DFT results

Crystal  Space group  Method  Distance to the convex hull [meV per atom]  E_coh [eV per atom]  Density [g/cm3]  Formation energy with SOC [eV per atom]
CsHg₂PuCl₈  P1̄  r2SCAN+rVV10  86  2.97  4.82  -1.584